Calculations on an SnS-type monolayer of SiGeTe2 (Si and Te above, Ge and Te below) (paraelectric reference structure, own optimized lattice constants) with DFT-PBEsol (remark: not checked against measurements; the gap closes, so it's sensitive to the k-mesh) yield an E_tot w.r.t. the polar form of 22.41 meV per 4-atom cell. With DFT-PBEsol, we obtain for a single SnTe sheet adopting the SnS crystal structure (at +2% strain along the zigzag axis with the other axis held, in a form with no polar shift, on the polar form's lattice) (remark: not checked against measurements; the gap closes, so it's sensitive to the k-mesh; it has no polar well) an E_tot w.r.t. the polar form of 0.00 meV per 4-atom cell. Calculations on an SnS-type monolayer of PbGeSe2 (Ge and Se above, Pb and Se below) (undisplaced configuration, polar-phase lattice constants) with r2SCAN+rVV10 (remark: not checked against measurements) yield an E_tot w.r.t. the polar form of 220.46 meV per 4-atom cell. With DFT (LDA), we obtain for a single layer of SnS-type PbSnSeTe with Sn and Se in the upper sublayer and Pb and Te in the lower sublayer (with the polar displacement turned along the zigzag axis, on the polar form's lattice) (remark: not checked against measurements) an E_tot w.r.t. the polar form of 18.03 meV per 4-atom cell. With r2SCAN+rVV10, we obtain for an SnS-type monolayer of SnGeTe2 (Ge and Te above, Sn and Te below) (paraelectric reference structure, own optimized lattice constants) (remark: not checked against measurements) an E_tot w.r.t. the polar form of 72.63 meV per 4-atom cell. With DFT (LDA), we obtain for an SnS-type monolayer of GeS (at -2% strain along the armchair axis with the other axis held, in a form that is relaxed from a start with the two planes slid opposite ways, and the metals close together between the chalcogens, on the polar form's lattice) (remark: not checked against measurements; the gap closes, so it's sensitive to the k-mesh) an E_tot w.r.t. the polar form of 175.16 meV per 4-atom cell. Calculations on 2D Si2SSe (SnS prototype), top Si+S, bottom Si+Se (paraelectric reference structure, own optimized lattice constants) with DFT-r2SCAN (remark: not checked against measurements; the gap closes away from the polar form, so it's sensitive to the k-mesh; the gap closes, so it's sensitive to the k-mesh) yield an E_tot w.r.t. the polar form of 450.63 meV per 4-atom cell. Calculations on a single SnSe sheet adopting the SnS crystal structure (at -2% strain along the zigzag axis with the other axis held, in a form that is relaxed from a start with the two planes slid opposite ways, and the metals close together between the chalcogens, on the polar form's lattice) with r2SCAN+rVV10 (remark: not checked against measurements) yield an E_tot w.r.t. the polar form of 202.82 meV per 4-atom cell.